{"formula": "Rh5Zn4Si(110) surface", "sg": "P4/mmm", "case": "8.3-Å-thick slab", "xc": "EV93", "average DOS within approximately ±0.2 eV of the Fermi level [states/eV per atom]": 0.563}